- SmRu4Sn6 in I-42m: DFT-r2SCAN Sm 5d PDOS at E$_{F}$ (states/eV/Sm atom) 0.53, Ru 4d PDOS at E$_{F}$ (states/eV/Ru atom) 0.86, Sn 5s PDOS at E$_{F}$ (states/eV/Sn atom) 0.028, Sn 5p PDOS at E$_{F}$ (states/eV/Sn atom) 0.34
- hexagonal copper tantalum sulfide (CuTaS$_{2}$) in P6$_{3}$mc, No. 186: DFT-r2SCAN Cu 3d PDOS at E$_{F}$ (states/eV/Cu atom) 0.006, Ta 5d PDOS at E$_{F}$ (states/eV/Ta atom) 0.046, S 3p PDOS at E$_{F}$ (states/eV/S atom) 0.006
- tetragonal ordered Mg$_{0.8}$Zn$_{0.2}$Pt in P4/mmm, No. 123: DFT-r2SCAN Pt 5d PDOS at E$_{F}$ (states/eV/Pt atom) 0.11, Zn 3d PDOS at E$_{F}$ (states/eV/Zn atom) 0.007
- hexagonal Y-Ir-Bi compound YIrBi in P$\bar{6}$2m, No. 189: DFT-r2SCAN Y 4d PDOS at E$_{F}$ (states/eV/Y atom) 0.37, Ir 5d PDOS at E$_{F}$ (states/eV/Ir atom) 0.63, Bi 6s PDOS at E$_{F}$ (states/eV/Bi atom) 0.090, Bi 6p PDOS at E$_{F}$ (states/eV/Bi atom) 0.27
- tetragonal AgCuZnGeTe$_{4}$ in I$\bar{4}$, No. 82: r²SCAN+rVV10 Ag 4d PDOS at E$_{F}$ (states/eV/Ag atom) 0.016, Cu 3d PDOS at E$_{F}$ (states/eV/Cu atom) 0.041, Zn 3d PDOS at E$_{F}$ (states/eV/Zn atom) 0.001, Ge 4s PDOS at E$_{F}$ (states/eV/Ge atom) 0.018, Ge 4p PDOS at E$_{F}$ (states/eV/Ge atom) 0.002, Te 5s PDOS at E$_{F}$ (states/eV/Te atom) 0.001
- monoclinic lanthanum thorium uranium nitride (La$_{3}$Th$_{2}$UN$_{6}$) in C2/m, No. 12: DFT-r2SCAN N 2p PDOS at E$_{F}$ (states/eV/N atom) 0.026
- IrGa in C2/m: DFT-r2SCAN Ir 5d PDOS at E$_{F}$ (states/eV/Ir atom) 1.02, Ga 4s PDOS at E$_{F}$ (states/eV/Ga atom) 0.051, Ga 4p PDOS at E$_{F}$ (states/eV/Ga atom) 0.21
- SrCaAg2 in Amm2: DFT-r2SCAN Sr 4d PDOS at E$_{F}$ (states/eV/Sr atom) 0.79, Ca 3d PDOS at E$_{F}$ (states/eV/Ca atom) 0.55, Ag 4d PDOS at E$_{F}$ (states/eV/Ag atom) 0.029
- BaSr5Ag6 in Cmmm: DFT-r2SCAN Ba 5d PDOS at E$_{F}$ (states/eV/Ba atom) 1.39, Sr 4d PDOS at E$_{F}$ (states/eV/Sr atom) 1.03, Ag 4d PDOS at E$_{F}$ (states/eV/Ag atom) 0.035
- tetragonal Fe-Pd-Au compound FePd$_{2}$Au$_{2}$ in I4/mmm, No. 139: DFT-r2SCAN Fe 3d PDOS at E$_{F}$ (states/eV/Fe atom) 0.70, Pd 4d PDOS at E$_{F}$ (states/eV/Pd atom) 0.21, Au 5d PDOS at E$_{F}$ (states/eV/Au atom) 0.089
- tetragonal Sr-Ir-Pt-Ga compound Sr$_{2}$IrPt$_{3}$Ga$_{4}$ in P$\bar{4}$m2, No. 115: DFT-r2SCAN Sr 4d PDOS at E$_{F}$ (states/eV/Sr atom) 0.33, Ir 5d PDOS at E$_{F}$ (states/eV/Ir atom) 0.27, Pt 5d PDOS at E$_{F}$ (states/eV/Pt atom) 0.20, Ga 4s PDOS at E$_{F}$ (states/eV/Ga atom) 0.071, Ga 4p PDOS at E$_{F}$ (states/eV/Ga atom) 0.38
- monoclinic ordered YHf$_{0.5}$Zr$_{0.5}$P$_{2}$ in P2/m, No. 10: DFT-r2SCAN Y 4d PDOS at E$_{F}$ (states/eV/Y atom) 0.36, Hf 5d PDOS at E$_{F}$ (states/eV/Hf atom) 0.68, Zr 4d PDOS at E$_{F}$ (states/eV/Zr atom) 0.93, P 3p PDOS at E$_{F}$ (states/eV/P atom) 0.12